| Compound | Symmetry | Case | Method | Remark | Work function [eV] |
|---|---|---|---|---|---|
| Co3Ni2Al5 | - | film, in (101) orientation,, roughly 11 Å in thickness, a {510} face of the cubic parent, outermost aluminum substituted with copper | GGA-PBEsol | - | 4.46 |
| trigonal HfTi3As2P2 | P3m1, no. 156 | (11-20)-oriented surface, 7.1 Å thick film | HSE06 | - | 4.26 |
| hexagonal RuCo3 | P-6m2, no. 187 | (11-20)-oriented surface, 5.1 Å thick film | HSE06 | doubtful | 4.35 |
| Ca3Mg4 | I4/mmm | (101) surface, 7.4 Å film | r²SCAN | - | 3.09 |
| monoclinic Ni3Te2Se4 | C2/m, no. 12 | (1 1 0)-oriented surface, 7.2 Å thick film | r²SCAN+rVV10 | - | 5.37 |
| Co2GaGe | Fm-3m | (110) surface, 8.1 Å film | HSE06 | doubtful | 4.28 |
| YAgSn | P63mc | (10-10) surface, 16.2 Å film | GGA-PBEsol | - | 4.59 |
| Hf6CN5 | Cmmm | (010) surface, 6.8 Å film | WC | doubtful | 2.13 |
| tetragonal Hf2TaGe2 | P4/mbm, no. 127 | (1 0 1)-oriented surface, 9.8 Å thick film | GGA-PBEsol | - | 3.97 |
| Ba3Pd2Cu2 | C2/m | (010) surface, 8.7 Å film | HISS | - | 2.45 |
| trigonal AgCuAl4 | P3m1, no. 156 | (11-20)-oriented surface, 8.5 Å thick film | HISS | - | 3.99 |
| Nb4W3 | R-3m | (0001) surface, 13.0 Å film | HISS+SOC | - | 4.22 |
| monoclinic W5Mo | C2/m, no. 12 | (1 1 0)-oriented surface, 12.0 Å thick film | HSE06 | - | 4.06 |
| TiW | Cmme | (110) surface, 3.9 Å film | BEEF-vdW | - | 4.11 |
| ScTaN2 | P63/mmc | (11-20) surface, 7.6 Å film | r²SCAN | - | 3.56 |
| Fe4Pd4Ni5 | - | (100) film, about 9 Å thick (on the ordered crystal's own axes) | GGA-PBEsol | - | 4.64 |
| rhombohedral SrMg2Ag2Sn2 | R-3m, no. 166 | (10-10)-oriented surface, 6.8 Å thick film | r²SCAN | - | 3.86 |
| trigonal WMoRu6 | P-3m1, no. 164 | (0001)-oriented surface, 8.6 Å thick film | r²SCAN+SOC | - | 4.74 |
| trigonal Ta2W3Mo4 | P-3m1, no. 164 | (11-20)-oriented surface, 6.7 Å thick film | SG4 | - | 4.67 |
| tetragonal CaRhSiN | P4/nmm, no. 129 | (1 0 0)-oriented surface, 3.9 Å thick film | GGA-PBEsol | doubtful | 3.57 |
| tetragonal Sc5Al3 | P4/mmm, no. 123 | (1 1 0)-oriented surface, 6.6 Å thick film | LDA | - | 3.02 |
| tetragonal MgSc2Zn | P4mm, no. 99 | (1 1 0)-oriented surface, 8.9 Å thick film | AM05 | - | 2.64 |
| MgHfNi2Bi2 | I-42d | (110) surface, 6.5 Å film | r²SCAN | - | 4.04 |
| hexagonal La3RhAl3Sn2 | P-62m, no. 189 | (10-10)-oriented surface, 6.4 Å thick film | HSE06 | - | 3.48 |
| MnAl | I41/amd | (101) surface, 9.9 Å film | r²SCAN | - | 3.90 |
| hexagonal InSnSb | P63mc, no. 186 | (11-20)-oriented surface, 8.5 Å thick film | HSE06 | - | 4.11 |
| V2Au | C2/m | (001) surface, 5.9 Å film | GGA-PBEsol | - | 4.76 |
| hexagonal Y3NiZn2Al3 | P-62m, no. 189 | (10-10)-oriented surface, 6.0 Å thick film | HISS | - | 2.90 |
| TiTaAlN | P-6m2 | (11-20) surface, 6.0 Å film | r²SCAN | - | 3.57 |
| cubic MnRuNiGa | F-43m, no. 216 | (1 1 0)-oriented surface, 8.3 Å thick film | HSE06 | - | 4.28 |
| monoclinic AgAs2 | P21/c, no. 14 | (0 0 1)-oriented surface, 7.7 Å thick film | r²SCAN+D3(BJ) | - | 5.01 |
| TaVGe | Pnma | (010) surface, 6.8 Å film | HISS | - | 4.23 |